compound  symmetry  case  functional  remark  result
rutile GeO2  -  point defect As_{i}  DFT-HSE06  -  distance between As and its nearest neighbor O in the +3 charge state 1.73 Å; distance between As and its nearest neighbor O in the +1 charge state 1.88 Å
alpha-Al2O3  R-3c  point defect As_{Al}  DFT-r2SCAN  -  distance between As and its nearest neighbor O in the +2 charge state 1.80 Å; Δr(As) from the lattice site, q = +2 0.06 Å; distance between As and its nearest neighbor O in the -1 charge state 1.97 Å; Δr(As) from the lattice site, q = -1 0.61 Å; distance between As and its nearest neighbor O in the -2 charge state 1.99 Å; Δr(As) from the lattice site, q = -2 0.83 Å
monoclinic O2Zr  -  point defect As_{O}, 4e site, 3 Zr + 1 O neighbors, mean distance 2.21 Å  DFT-r2SCAN  -  distance between As and its nearest neighbor O in the +5 charge state 1.80 Å; Δr(As) from the lattice site, q = +5 1.79 Å; distance between As and its nearest neighbor O in the +3 charge state 1.83 Å; Δr(As) from the lattice site, q = +3 1.33 Å; distance between As and its nearest neighbor O in the +1 charge state 1.99 Å; Δr(As) from the lattice site, q = +1 1.37 Å
tetragonal HfO2  P42/nmc  point defect As_{O}  DFT-HSE06  -  distance between As and its nearest neighbor O in the +7 charge state 1.76 Å; Δr(As) from the lattice site, q = +7 1.66 Å; distance between As and its nearest neighbor O in the +5 charge state 1.76 Å; Δr(As) from the lattice site, q = +5 1.58 Å; distance between As and its nearest neighbor O in the +1 charge state 1.91 Å; Δr(As) from the lattice site, q = +1 0.47 Å
Al5O12Y3 garnet  -  point defect As_{Y}  DFT-r2SCAN  -  distance between As and its nearest neighbor O in the +2 charge state 1.88 Å; Δr(As) from the lattice site, q = +2 0.62 Å; distance between As and its nearest neighbor O in the +1 charge state 1.89 Å; Δr(As) from the lattice site, q = +1 0.57 Å; distance between As and its nearest neighbor O in the 0 charge state 2.01 Å; Δr(As) from the lattice site, q = 0 0.45 Å
zircon-type HfO4Si  -  point defect As_{Hf}  DD-RSH-CAM  -  distance between As and its nearest neighbor O in the -2 charge state 2.17 Å; Δr(As) from the lattice site, q = -2 0.01 Å; distance between As and its nearest neighbor O in the -3 charge state 2.13 Å; Δr(As) from the lattice site, q = -3 0.24 Å
tetragonal perovskite BaO3Ti  -  point defect As_{O}, 1b site, CN = 2 (Ti), d_avg = 2.05 Å  DFT-r2SCAN  the perfect host is probably unstable at 0 K  distance between As and its nearest neighbor O in the +5 charge state 1.79 Å; Δr(As) from the lattice site, q = +5 0.67 Å; distance between As and its nearest neighbor O in the +3 charge state 1.84 Å; Δr(As) from the lattice site, q = +3 0.89 Å; distance between As and its nearest neighbor Ti in the 0 charge state 2.33 Å; Δr(As) from the lattice site, q = 0 0.07 Å
B-O5Ta2  -  point defect As_{Ta}  DD-RSH-CAM  -  distance between As and its nearest neighbor O in the +2 charge state 1.70 Å; Δr(As) from the lattice site, q = +2 0.20 Å; distance between As and its nearest neighbor O in the +1 charge state 1.79 Å; Δr(As) from the lattice site, q = +1 0.24 Å; distance between As and its nearest neighbor O in the 0 charge state 1.74 Å; Δr(As) from the lattice site, q = 0 0.13 Å